Formula & Symmetry & Case & Functional & Remark & Calculated band gap [eV] & experiment \\
\hline
cubic perovskite TaAgO3 & - & - & PW91 & - & 0.00 & - \\
spinel zinc rhodate & - & +2% biaxial strain parallel to (001) & AM05 & - & 0.69 & ZnRh2O4 (Fd-3m): optical gap = 2.1 eV (absorption onset, p-type) \\
perovskite potassium zinc trifluoride & - & -1.5% uniaxial deformation along [001] & GW (G₀W₀@PBE) & - & 7.28 & - \\
tungsten(IV) selenide & - & sheet & revPBE & - & 1.53 & - \\
In6AlN7 & No. 119 & - & DFT-LDA & doubtful: the gap is so narrow that the bands may be crossed or inverted & 0.02 & - \\
ordered Ge0.25Si0.75 & No. 160 & - & HSE06@PBE & - & 1.06 & - \\
Zn4Bi2S & No. 123 & - & DFT-LDA & - & 0.00 & - \\
HfZrO4 & Cmmm & +2.25% shear strain between [100] and [010] & LDA (VWN) & - & 3.48 & - \\